Within HSEsol, hexagonal FrTaCl6 (P63mc) is found to have a cell volume per atom of 36 A^3/atom.